Simulation summary

With HSE06 hybrid DFT, we obtain for a neutral Mo interstitial in ZrMoN2 (P-6m2) (32-atom cell, from the pure elements) (remark: doubtful: it includes the strain energy of another functional's geometry) a formation energy of 3.80 eV.

With r2SCAN+SOC, we obtain for a neutral La vacancy in LaRhSb2 (C2/m) (32-atom cell, from the pure elements) (remark: doubtful: it includes the strain energy of another functional's geometry) a formation energy of 3.82 eV.

Calculations on a V_La^{0} center (site 2 of 3) in La5As4Bi (R-3m, rhombohedral) (40-atom cell, chemical potentials of the pure elements) with PET-MAD-S 1.6 (machine-learned potential) yield a formation energy of 5.26 eV.

With SevenNet-l3i5+D3(BJ) (machine-learned potential), we obtain for a V_Hf^{0} center (site 3 of 3) in ordered Hf0.6Ti0.4S0.4Se1.6 (P3m1, trigonal) (45-atom cell, chemical potentials of the pure elements) a formation energy of 7.26 eV.

Calculations on a V_Br^{0} center in phosphonium bromide (P4/nmm, tetragonal) (48-atom cell, chemical potentials of the pure elements) with HSE06+D3(BJ) (remark: doubtful: it includes the strain energy of another functional's geometry) yield a formation energy of 4.34 eV.

With r2SCAN+rVV10, we obtain for a V_S^{0} center (site 1 of 7) in ordered Hf0.75Zr0.25S1.75Se0.25 (Pm, monoclinic) (24-atom cell, chemical potentials of the pure elements) (remark: doubtful) a formation energy of 4.63 eV.

Calculations on a V_Mg^{0} center in GaPt2Mg (P6_3/mmc, hexagonal) (32-atom cell, chemical potentials of the pure elements) with DFT (PBEsol) (remark: doubtful) yield a formation energy of 3.17 eV.

With r2SCAN+SOC, we obtain for a Ga_Al^{0} center in SnAl3Ga2Sr5 (P-6m2, hexagonal) (33-atom cell, chemical potentials of the pure elements) (remark: doubtful: it includes the strain energy of another functional's geometry) a formation energy of -0.19 eV.

With vdW-DF2, we obtain for a V_Ir^{0} center (site 3 of 3) in Ir5WTi6 (Cmmm, orthorhombic) (36-atom cell, chemical potentials of the pure elements) (remark: doubtful: it includes the strain energy of another functional's geometry) a formation energy of 0.82 eV.

Calculations on a neutral Ge vacancy (next to 2 C and 2 Si) in Ge5Si9C2 (Pmm2) (32-atom cell, from the pure elements) with PET-OMat-S (machine-learned potential) yield a formation energy of 2.52 eV.

With HSE06 hybrid DFT, we obtain for a Pt_Ge^{0} center (site 3 of 3) in NiPtPd4Ge3 (P1, triclinic) (27-atom cell, chemical potentials of the pure elements) (remark: doubtful: it includes the strain energy of another functional's geometry) a formation energy of 3.45 eV.

Calculations on a V_As^{0} center (site 3 of 4) in Te3As4 (C2/m, monoclinic) (42-atom simulation cell, As-rich chemical potentials) with HSE06+D3(BJ) (remark: doubtful: it includes the strain energy of another functional's geometry) yield a formation energy of 2.28 eV.